Simulation summary

| Formula | Symmetry | System | Theory | Density of electronic states g(E) within roughly 0.4 eV on either side of the Fermi level [states/eV per atom] |
|---|---|---|---|---|
| orthorhombic WFeB₂ | Pnma | under uniaxial strain of +2% in the [001] direction | DFT (LDA) | 0.509 |